crystal & symmetry & case & method & remark & result \\
\hline
Ca2W2N5 & C2/m & (001) surface, 22.8 Å film & DFT-PBEsol & - & work function 3.05 eV \\
In$_3$Te$_2$ & - & film with its surfaces parallel to the (11$\bar{2}$0) planes, approximately 9 Å thick, with Ga on the outermost In sites & DFT-HSE06 & doubtful & work function 4.35 eV \\
Ti$_3$Cu$_2$(110) surface & No. 139 & thickness t = 4.3 Å & DFT-PBEsol & - & calculated band gap E$_g$ 0.00 eV \\
La$_4$PtZn$_3$ & No. 123 & point defect V$_{Pt}$ (q = 0), 32-atom simulation cell, with respect to the elemental phases & rev-vdW-DF2 & doubtful: it includes the strain energy of another functional's geometry & formation energy 2.28 eV \\
D019 WIr$_3$(10$\bar{1}$1) surface & No. 194 & thickness t = 6.4 Å & DFT-HSE06 & - & work function 4.76 eV \\
Cu$_4$Al(100) surface & No. 87 & thickness t = 8.6 Å & DFT-r2SCAN & - & DOS within ~0.2 eV of E$_F$ 0.253 states/eV per atom \\
Y2Ge & P31m & - & DFT-r2SCAN & - & length of lattice vector a 7.920 Å; cell parameter along the c axis 4.269 Å \\
MgBeSn2P4 & I-4 & In substituting for Mg, 1 in 4 & DFT-PBEsol & doubtful & ΔE$_{sub}$ 1.14 eV \\
LaRhPtAl2 & P4/nmm & (100) surface, 8.7 Å film & r2SCAN+rVV10 & - & work function 3.88 eV \\
Fe4Pt5Pd & P4/mmm & - & PET-OMat-S (machine-learned potential) & - & elastic tensor component C$_{44}$ 92.76 GPa; isotropic Poisson ratio (VRH) 0.318 \\
Ti$_5$V$_3$C$_2$N$_2$(010) surface & No. 8 & thickness t = 10.2 Å & r2SCAN+rVV10 & doubtful: differences from other cells or methods may come from unequal k-meshes, smearings or other settings & maximum atom-resolved spin moment 1.649 μ_B \\
BaZnBiSb(100) surface & No. 139 & thickness t = 11.3 Å & DFT-PBEsol & - & γ$_{surf}$ 0.62 J m-2 \\
Y$_5$Zn(110) surface & No. 123 & thickness t = 10.0 Å & DFT-PBEsol & - & work function 2.96 eV \\
Nb$_8$Ir(110) surface & No. 139 & thickness t = 13.7 Å & HSE12s & - & DOS within ~0.2 eV of E$_F$ 0.763 states/eV per atom \\
YScIn2N4 & P4mm & (110) surface, 11.7 Å film & DFT (LDA) & - & calculated band gap E$_g$ 0.79 eV \\
AlB$_4$N$_5$ & No. 82 & point defect Hg$_{Al}$, 1 of 4 replaced & DFT-HSE06 & - & calculated max. energy gap near E$_F$ 4.408 eV; calculated electronic gap between occupied and empty levels 0.000 eV; total magnetic moment per cell 1 μ_B; maximum atom-resolved spin moment 0.149 μ_B \\